Computed values

We ran ωB97M-V/SMD//B3LYP-D4 on the aqueous oxidation of the Ge-H bond of Ge(GeH3)3-H (a cluster model of germanium) by H2O2 with HCl (3 further explicit waters, etchant at 1 mol/L, its parts already together, one-step oxidation) (remark: this method missed its lab check; ωB97M-V's barriers for Ge and SiGe are far above those from measured etch rates) and found that its Gibbs energy barrier at 25 °C (largest rise from the reactants or any minimum reached first) is 123.1 kJ/mol and its log10 of the Eyring rate per bond in s⁻¹ (25 °C, 1 mol/L of preassociated etchant) is -8.8.

We ran rev-vdW-DF2 on Ti(N(CH3)2)2Cl2 adsorbed on Al-terminated γ-TiAl(110) precovered with 3.7 N(CH3)2 per nm² (1.37 nm² surface supercell) and found that its net Bader charge on the adsorbate is -0.06 e, its work function change on adsorption is 0.11 eV and its highest harmonic wavenumber of the adsorbate is 3030 cm-1.

When C on N's site next to O on N's site in wurtzite AlN [P63mc] (charge +1, spin 1/2, about C1 symmetry, nucleus: Al with 3 N at 1.86 to 1.89 Å and 1 C at 2.04 Å, 2.04 Å from the atom with the most spin) is calculated with HSE, the quadrupole coupling eQVzz/h of ²⁷Al is 10.9 MHz, the field-gradient asymmetry η is 0.33, the net spin on the atom (in its Voronoi cell) is 0.087 electrons, the net s spin on the atom (in its PAW sphere) is 0.007 electrons, the net p spin on the atom (in its PAW sphere) is 0.041 electrons and the net d spin on the atom (in its PAW sphere) is 0.016 electrons.

We ran rev-vdW-DF2 on a vertical stack of monolayer PtS2 (top) and polar monolayer CuBiP2S6 (bottom) (√3×√3/1×1 supercell, twist angle 30°, polar layer strained to match, its polarization pointing toward PtS2, which is on its Cu side) (remark: not checked against measurements) and found that its valence band maximum relative to the vacuum above is -6.097 eV and its conduction band minimum relative to the vacuum above is -4.795 eV.

When a defect pair of a P atom occupying a Si lattice site and a H interstitial in zircon (ZrSiO4) (minimum-energy configuration at every charge state) is calculated with HSE (remark: not checked against measurements), the lowest principal value of the elastic dipole (positive if it expands the crystal) (charge -2, Fermi level at the valence band top) is 5.8 eV, the middle principal value of the elastic dipole (positive if it expands the crystal) (charge -2, Fermi level at the valence band top) is 9.3 eV and the highest principal value of the elastic dipole (positive if it expands the crystal) (charge -2, Fermi level at the valence band top) is 28.7 eV.

We ran HISS on a Si dangling bond back-bonded to three O atoms near the interface of SiO2 on the polar (0001) and (000-1) faces of 4H-SiC (4.6 Å into the amorphous SiO2 from interface 1, the Si face, (0001), of 4H-SiC against SiO2, total charge 0, reaction: Si-H + H2S → Si-SH + H2) (remark: one path at one site in one model; an end point may not be fully relaxed; the path dips below its end; the products have a lower arrangement; not checked against measurements) and found that its reverse barrier is 2.41 eV and its reaction energy (final less initial state) is -0.16 eV.

When C on Si's site next to Mg on Si's site in 4H-SiC [P63mc] (4H polytype, charge +1, spin 3/2, on the hexagonal site of Si and the quasi-cubic site of Si, about Cs symmetry, nucleus: Si with 4 C at 1.85 to 1.89 Å, 4.48 Å from the atom with the most spin, mean of 2 alike) is calculated with DD-PBE0 on HSE06 geometries, the net spin on the atom (in its Voronoi cell) is 0.006 electrons.

When an O atom (bonded to 2 Ga and 1 Zn; 2.73 Å from the defect) at an O vacancy with one H 2.3 Å away (charge -1; as H on metal; the missing O was bonded to 1 In, 2 Ga and 1 Zn; the metals nearest to the vacant site are Ga at 1.6 Å, In at 1.7 Å, Ga at 2.5 Å, Zn at 2.6 Å and In at 3.7 Å) in amorphous indium gallium zinc oxide with an atomic ratio of In:Ga:Zn = 1:2:1 is calculated with r²SCAN (remark: not checked against measurements; a learned potential made the glass; metals trap two of the electrons, and in HSE06 such forms are almost never as stable as charge +1; without the cell's charged background, about 0.2 eV higher per unit of positive charge; with the core hole its sign may differ), the initial-state O 1s binding-energy shift (relative to its element's mean in the defect-free film) is -0.21 eV and the initial-state O 1s binding-energy shift (relative to the same atom without the defect) is -0.04 eV.

When the reaction O-VO(OiPr)2* + H2O → O-VO(OH)(OiPr)* + iPrOH (co-reactant's ligand exchange; following O-H* + VO(OiPr)3 → O-VO(OiPr)2* + iPrOH; the grafted V is bonded to one O of the surface) on hydroxylated α-cristobalite SiO2(101) with 4.9 single silanols per nm² (surface cell area 1.63 nm²) is calculated with ωB97M-V//r²SCAN+rVV10 (remark: not checked against measurements; the reference surface relaxed to a lower form), the adsorption energy before reaction (negative if bound) is -0.67 eV, the reaction energy (from the separated reactants to the separated products) is 0.32 eV, the reaction energy (from the separated reactants to the separated products, at the best site found) is 0.25 eV, the reaction energy (from the separated reactants to the adsorbed products, before desorption) is -0.49 eV and the desorption energy of the gaseous product is 0.82 eV.

We ran RPBE//r²SCAN+rVV10 on the etch step (*Ge)2GeI2 + HI(g) → (*Ge)GeI3 + *GeH (HI breaking the Ge-Ge back bond; once the site has reacted with 1 HI) on dimerized Ge(100)-(2×1) with one terminal Ge-H bond per dimer atom (1.28 nm² supercell) (remark: not checked against measurements) and found that its adsorption energy before reaction (negative if bound) is 0.19 eV and its reaction energy (from the separated reactants to the product) is -0.09 eV.

When the reaction Cu(hfac)(cod)(g) + [Al(N(CH3)2)3]2(g) → CuAl(s) + Al(N(CH3)2)2(hfac)(g) + cod(g) + 4 CH3NCH2(g) + 2 H2(g) (cod: 1,5-cyclooctadiene, hfac: hexafluoroacetylacetonate) is calculated with rev-vdW-DF2 (remark: this method missed its lab check, putting depositions too far uphill), the electronic reaction energy is 5.38 eV, the reaction free energy with each gas at 1 bar (200 °C) is 0.00 eV, the reaction free energy with each gas at 1 bar (300 °C) is -0.96 eV and the reaction free energy with each gas at 1 bar (400 °C) is -1.91 eV.

We ran rev-vdW-DF2 on CH3NCH2 adsorbed on Si-terminated Mo3Si(110) precovered with 8.9 C per nm² (1.35 nm² surface supercell) (remark: the surface itself rearranges; may include a further rebuilding of the surface) and found that its net Bader charge on the adsorbate is -0.98 e, its work function change on adsorption is -0.19 eV and its highest harmonic wavenumber of the adsorbate is 2989 cm-1.